| crystal | symmetry | method | result |
|---|---|---|---|
| Zn7PdSb16F64 | C2/m | HSE06 | theoretical band-gap energy (incl. SOC) 2.73 eV |
| Ni3O4 | Cmmm, orthorhombic | r²SCAN+U | G-modulus 89 GPa; Young's modulus of elasticity 226 GPa |